DFT results

aluminum nitride (P63mc), ordered alloy with Sn substituting for 1 of 8 Al atoms, wurtzite structure, neutral Al7SnN8 cell of symmetry Cm, in tension along [0001], other stresses relaxed by DFT-r2SCAN (remark: the cell distorts with no load, and only one orientation of that was followed) => length of the most stretched Al–N bond at 11.2% tensile strain 2.320 Å, length of the most stretched Al–N bond at 11.9% tensile strain 2.376 Å, length of the most stretched Al–N bond at 12.5% tensile strain 2.479 Å